crystal, symmetry, case, method, result
hafnium monosilicide, #62, constrained to the TiSi lattice, DFT (PBEsol), "average nearest-neighbor distance 2.453 Å; ⟨d_NN⟩ (Hf site, 7-fold coordination) 2.607 Å"
Ga3Al2N2As3, R3m, "-2.25% uniaxial strain along [0001], other dimensions held", DFT (PBE), average nearest-neighbor distance 2.178 Å; smallest first-neighbour distance of aluminum 2.183 Å; largest Al–ligand distance in the first coordination shell 2.413 Å